Calculated properties

1. cubic ruthenium monosilicide (RuSi) [Pm-3m], W solute, rich limits set by the pure elements or spontaneous vacancies, ignoring other compounds: optB86b-vdW on r2SCAN geometries (remark: the same calculation in r2SCAN missed its lab check; may not be converged with the cell's size; this route is in doubt) equilibrium activation energy for diffusion by the Ru vacancy mechanism, relative to its most stable site (Ru-rich limit) 4.91 eV, equilibrium E_a for Si-vacancy-assisted diffusion from the ground-state site, Ru-rich 4.39 eV, equilibrium E_a for Ru-vacancy-assisted diffusion from the ground-state site, Si-rich 4.31 eV, equilibrium activation energy for diffusion by the Si vacancy mechanism, relative to its most stable site (Si-rich limit) 6.19 eV
2. Ru2Al3 [I4/mmm], dissolved Sn, rich limits set by the pure elements or spontaneous vacancies, ignoring other compounds: optB86b-vdW on r2SCAN geometries (remark: the same calculation in r2SCAN missed its lab check; this route is in doubt) equilibrium activation energy for diffusion by the Ru vacancy mechanism, relative to its most stable site (Ru-rich limit) 7.91 eV, equilibrium E_a for Al-vacancy-assisted diffusion from the ground-state site, Ru-rich 2.93 eV, equilibrium E_a for Ru-vacancy-assisted diffusion from the ground-state site, Al-rich 3.59 eV, equilibrium activation energy for diffusion by the Al vacancy mechanism, relative to its most stable site (Al-rich limit) 4.19 eV
3. cubic RuTi [Pm-3m], Mn solute, rich limits set by the pure elements or spontaneous vacancies, ignoring other compounds: RPBE on r2SCAN geometries (remark: the same calculation in r2SCAN missed its lab check; this route is in doubt) equilibrium activation energy for diffusion by the Ru vacancy mechanism, relative to its most stable site (Ru-rich limit) 7.28 eV, equilibrium E_a for Ru-vacancy-assisted diffusion from the ground-state site, Ti-rich 4.95 eV
4. cubic ruthenium aluminide (RuAl) [Pm-3m], Sc solute, rich limits set by the pure elements or spontaneous vacancies, ignoring other compounds: optB86b-vdW on r2SCAN geometries (remark: the same calculation in r2SCAN missed its lab check; this route is in doubt) equilibrium activation energy for diffusion by the Ru vacancy mechanism, relative to its most stable site (Ru-rich limit) 5.00 eV, equilibrium E_a for Al-vacancy-assisted diffusion from the ground-state site, Ru-rich 5.43 eV, equilibrium E_a for Ru-vacancy-assisted diffusion from the ground-state site, Al-rich 2.45 eV, equilibrium activation energy for diffusion by the Al vacancy mechanism, relative to its most stable site (Al-rich limit) 7.91 eV